Computed values

Q: What does r²SCAN+rVV10 give for Al-doped antipolar orthorhombic Pbca Hf$_{0.5}$Zr$_{0.5}$O$_{2}$ with 12.5% Al on the cation sites and 3.12% charge-compensating O vacancies on the O sites (clamped to the polar phase's (111) plane at -2% biaxial strain, in its own lowest orientation, one quasi-random Hf14Zr14Al4O62 cell) (remark: not checked against measurements; the monoclinic phase is strongly distorted)?
A: The energy relative to the monoclinic film is 9.9 meV per formula unit.

Q: What does r²SCAN+rVV10 give for antipolar orthorhombic (Pbca) HfO2 with Al on 12.5% of the cation sites and compensating vacancies on 3.12% of the O sites (clamped to the polar phase's (111) plane at +2% biaxial strain, in its own lowest orientation, one quasi-random Hf28Al4O62 cell) (remark: not checked against measurements; the monoclinic phase is strongly distorted)?
A: The energy relative to the monoclinic film is 27.4 meV per formula unit.